Calculated properties

Crystal & Space group & Case & Method & Remark & Work function [eV] \\
\hline
hexagonal GaZnIr(10-10) surface & P-62m, #189 & 20.5 Å thick film & PBEsol & - & 4.73 \\
Cr4Al & I4/m & (110) surface, 18.1 Å film & rMGGAC & - & 3.90 \\
Ta3WC3 & R3m & (11-20) surface, 4.6 Å film & vdW-DF-C09 & - & 3.85 \\
tetragonal PdCo2Si2(100) surface & P4/mbm, #127 & 9.9 Å thick film & r²SCAN+rVV10 & doubtful: the cells may be in different spin or electronic states, so their differences needn't come from the stated change & 4.89 \\
monoclinic Zr2SSeTe2 & Pm, #6 & free-standing 2D crystal, N = 4 layers & rVV10 & doubtful & 4.97 \\
monoclinic Mo2Nb2CN3(110) surface & P2/m, #10 & 12.7 Å thick film & PBEsol & - & 3.74 \\
CaFAt & - & point defect Na_Ca in a sheet, 1/8 substitution & HISS & doubtful & 6.43 \\
ScGe & I41/amd & (001) surface, 10.0 Å film & PBEsol & - & 2.88 \\
Y2FeC2 & C2/m & (001) surface, 11.3 Å film & r²SCAN+rVV10 & - & 2.35 \\
hexagonal PtSc6Te2(10-10) surface & P-62m, #189 & 13.4 Å thick film & r²SCAN+SOC & - & 3.33 \\
trigonal PdCo6Fe(11-20) surface & P3m1, #156 & 5.0 Å thick film & PBEsol & - & 4.53 \\
Ti2RhSi2 & P4/mbm & (100) surface, 6.1 Å film & r2SCAN & - & 4.18 \\
VFe2Pt3 & - & (110) film, about 8 Å thick ({110} on the underlying tetragonal axes), with Os for the outermost Fe & BEEF-vdW & doubtful & 5.28 \\
tetragonal NbTa2Si2(100) surface & P4/mbm, #127 & 6.7 Å thick film & LDA & - & 4.39 \\
monoclinic BiY3Te2(100) surface & C2/m, #12 & 12.3 Å thick film & r2SCAN & - & 3.20 \\
tetragonal W4VSi3(100) surface & I4/mcm, #140 & 9.6 Å thick film & rev-vdW-DF2 & - & 4.94 \\